At the PBEsol level, Al2 Ga1 N4 Sc1 (space group P4̄2m) shows a hole effective mass mh* harmonically averaged over directions of 2.811 m₀, a Voigt–Reuss–Hill shear modulus of 76.94 GPa, a Hill Young's modulus EH of 202.1 GPa, a stiffness matrix element C11 of 238.7 GPa and a stiffness matrix element C12 of 148.4 GPa.